Computed values

Compound, Case, Functional, Remark, Result
"vacancy-compensated 12.5 cation% La-doped HfO2 in the polar Pca21 structure (3.12% of O sites vacant, dopants grouped on neighbouring cation sites)", "stress-free, Hf28La4O62 cell, single domain, axis 1 the long one and 3 along the polarization as counted from fluorite", DFT (LDA), "not checked against measurements; the polar phase is strongly distorted; uncertain, as one strain is very soft", piezoelectric tensor component d31 2.3 pm/V; piezoelectric tensor component d32 -6.6 pm/V; piezoelectric tensor component d15 14.2 pm/V; piezoelectric tensor component d24 131.7 pm/V
polar o-ZrO2 co-doped on the cation sublattice with La (12.5%) and Ta (12.5%), "stress-free, one quasi-random Zr24La4Ta4O64 cell, single domain, axis 1 the long one and 3 along the polarization as counted from fluorite", r2SCAN+rVV10, "not checked against measurements; the polar phase is strongly distorted; uncertain, as one strain is very soft", piezoelectric tensor component d31 0.7 pm/V; piezoelectric tensor component d32 -3.4 pm/V; piezoelectric tensor component d15 -54.1 pm/V; piezoelectric tensor component d24 4.7 pm/V
"Pca2_1 ZrO2:(Ga,Sc) with 6.25% Ga and 6.25% Sc on the cation sublattice and 3.12% charge-compensating V_O on the O sublattice", "stress-free, one quasi-random Zr28Ga2Sc2O62 cell, single domain, axis 1 the long one and 3 along the polarization as counted from fluorite", DFT (r2SCAN), "not checked against measurements; the polar phase is strongly distorted; uncertain, as one strain is very soft", piezoelectric tensor component d31 9.3 pm/V; piezoelectric tensor component d32 -8.1 pm/V; piezoelectric tensor component d15 -2.6 pm/V; piezoelectric tensor component d24 24.3 pm/V
polar orthorhombic (Pca21) Hf0.5Zr0.5O2 with Al on 12.5% of the cation sites and Nb on 12.5% of the cation sites, "stress-free, one quasi-random Hf12Zr12Al4Nb4O64 cell, single domain, axis 1 the long one and 3 along the polarization as counted from fluorite", r2SCAN+rVV10, "not checked against measurements; uncertain, as one strain is very soft", piezoelectric tensor component d31 -14.8 pm/V; piezoelectric tensor component d32 -1.3 pm/V; piezoelectric tensor component d15 -12.4 pm/V; piezoelectric tensor component d24 5.5 pm/V
"ZnS (wurtzite), Ca content 16.7% of cation sites", "stress-free, one quasi-random Zn40Ca8S48 cell, single domain", r2SCAN+rVV10, "not checked against measurements; uncertain, as one strain is very soft", piezoelectric tensor component d31 -8.2 pm/V; piezoelectric tensor component d15 -8.2 pm/V
polar orthorhombic (Pca21) Hf0.5Zr0.5O2 with V on 6.25% of the cation sites and N on 3.12% of the anion sites, "stress-free, one quasi-random Hf15Zr15V2O62N2 cell, single domain, axis 1 the long one and 3 along the polarization as counted from fluorite", DFT (LDA), not checked against measurements, piezoelectric tensor component d31 -19.8 pm/V; piezoelectric tensor component d32 -5.7 pm/V; piezoelectric tensor component d15 -17.2 pm/V; piezoelectric tensor component d24 -0.9 pm/V
polar orthorhombic (Pca21) ZrO2 with Ga on 12.5% of the cation sites and Ta on 12.5% of the cation sites, "stress-free, one quasi-random Zr24Ga4Ta4O64 cell, single domain, axis 1 the long one and 3 along the polarization as counted from fluorite", DFT-PBEsol, not checked against measurements; linear only in small strains, piezoelectric tensor component d31 -12.7 pm/V; piezoelectric tensor component d32 -5.0 pm/V; piezoelectric tensor component d15 -9.0 pm/V; piezoelectric tensor component d24 14.5 pm/V
polar o-ZrO2 with 12.5% of the cations replaced by Yb and 3.12% of the O sites left vacant as compensation, "stress-free, one quasi-random Zr28Yb4O62 cell, single domain, axis 1 the long one and 3 along the polarization as counted from fluorite", DFT (r2SCAN), "not checked against measurements; uncertain, as one strain is very soft", piezoelectric tensor component d31 1.2 pm/V; piezoelectric tensor component d32 -4.3 pm/V; piezoelectric tensor component d15 -1.6 pm/V; piezoelectric tensor component d24 20.6 pm/V
polar orthorhombic (Pca21) ZrO2 with Ge on 6.25% of the cation sites and uncompensated vacancies on 3.12% of the O sites, "stress-free, one quasi-random Zr30Ge2O62 cell, single domain, axis 1 the long one and 3 along the polarization as counted from fluorite", r2SCAN+rVV10, not checked against measurements, piezoelectric tensor component d31 -4.1 pm/V; piezoelectric tensor component d32 -4.2 pm/V; piezoelectric tensor component d15 -6.6 pm/V; piezoelectric tensor component d24 8.2 pm/V
polar orthorhombic (Pca21) Hf0.5Zr0.5O2 with Ti on 12.5% of the cation sites, "stress-free, one quasi-random Hf14Zr14Ti4O64 cell, single domain, axis 1 the long one and 3 along the polarization as counted from fluorite", DFT (r2SCAN), "not checked against measurements; uncertain, as one strain is very soft", piezoelectric tensor component d31 -16.1 pm/V; piezoelectric tensor component d32 -2.8 pm/V; piezoelectric tensor component d15 -9.4 pm/V; piezoelectric tensor component d24 7.3 pm/V
wurtzite Al0.67Sc0.33N with Zn on 8.33% of the cation sites and Hf on 8.33% of the cation sites, "stress-free, one quasi-random Al24Sc16Hf4Zn4N48 cell, single domain", r2SCAN+rVV10, "this method missed its lab check; uncertain, as one strain is very soft", piezoelectric tensor component d31 -16.3 pm/V; piezoelectric tensor component d15 -2.2 pm/V
polar o-Hf0.5Zr0.5O2 with 9.38% of the cations replaced by Cd and 4.69% of the O sites left vacant as compensation, "stress-free, one quasi-random Zr15Hf14Cd3O61 cell, single domain, axis 1 the long one and 3 along the polarization as counted from fluorite", r2SCAN+rVV10, not checked against measurements; the polar phase is strongly distorted; a more distorted form of the stress-free polar phase is lower, piezoelectric tensor component d31 2.6 pm/V; piezoelectric tensor component d32 -2.3 pm/V; piezoelectric tensor component d15 9.8 pm/V; piezoelectric tensor component d24 24.5 pm/V
polar orthorhombic (Pca21) ZrO2 with Mg on 9.38% of the cation sites and compensating vacancies on 4.69% of the O sites, "stress-free, one quasi-random Zr29Mg3O61 cell, single domain, axis 1 the long one and 3 along the polarization as counted from fluorite", r2SCAN+rVV10, not checked against measurements; a more distorted form of the stress-free polar phase is lower, piezoelectric tensor component d31 3.2 pm/V; piezoelectric tensor component d32 -3.4 pm/V; piezoelectric tensor component d15 3.3 pm/V; piezoelectric tensor component d24 16.3 pm/V
polar o-Hf0.5Zr0.5O2 with 12.5% of the cations replaced by In and 3.12% of the O sites left vacant as compensation, "stress-free, one quasi-random Hf14Zr14In4O62 cell, single domain, axis 1 the long one and 3 along the polarization as counted from fluorite", DFT (r2SCAN), not checked against measurements, piezoelectric tensor component d31 -1.6 pm/V; piezoelectric tensor component d32 -3.3 pm/V; piezoelectric tensor component d15 -0.3 pm/V; piezoelectric tensor component d24 9.2 pm/V
tin-doped wurtzite Zn0.67Mg0.33O (2.08% of the cation sites) with 2.08% compensating cation vacancies, "stress-free, one quasi-random Zn30Mg16SnO48 cell, single domain", DFT (LDA), "the same calculation in r2SCAN+rVV10 missed its lab check; uncertain, as one strain is very soft; linear only in small strains", piezoelectric tensor component d31 -32.6 pm/V; piezoelectric tensor component d15 -10.4 pm/V
polar o-Hf0.5Zr0.5O2 with 12.5% of the cations replaced by Sb and 3.12% of the O sites left vacant as compensation, "stress-free, one quasi-random Hf14Zr14Sb4O62 cell, single domain, axis 1 the long one and 3 along the polarization as counted from fluorite", DFT (LDA), "not checked against measurements; uncertain, as one strain is very soft", piezoelectric tensor component d31 -2.2 pm/V; piezoelectric tensor component d32 -2.5 pm/V; piezoelectric tensor component d15 -5.6 pm/V; piezoelectric tensor component d24 9.6 pm/V